Calculated properties

hybrid DFT (HSE06) gives B on Si's site next to vanadium (V, which isn't a vacancy) on Si's site in 4H-SiC in P63mc (4H polytype, charge -1, spin 1/2, on the hexagonal site of Si and the quasi-cubic site of Si, about C1 symmetry, nucleus: Si with 4 C at 1.85 to 1.89 Å, 3.11 Å from the atom with the most spin) (remark: the isotropic part lacks core polarization) an isotropic ²⁹Si hyperfine coupling a of -32.9 MHz and an axial ²⁹Si hyperfine coupling b (A∥ = a + 2b) of -1.92 MHz.
r2SCAN on HSE06 geometries gives the Bi_{Si}–S_{Si} center in Si (charge 0, spin 1/2, about Cs symmetry, nucleus: Si with 4 Si at 2.36 to 2.37 Å, 5.85 Å from the atom with the most spin, mean of 2 alike) (remark: probably depends on the cell's size; the isotropic part lacks core polarization) an isotropic ²⁹Si hyperfine coupling a of -21.0 MHz and an axial ²⁹Si hyperfine coupling b (A∥ = a + 2b) of -0.59 MHz.